First-principles data

## IrPdP (P4/nmm)
HSE06 hybrid DFT results
calculated Eg^SOC: 0.00 eV

## SnZnCo (Pnma)
r2SCAN meta-GGA results
calculated Eg^SOC: 0.00 eV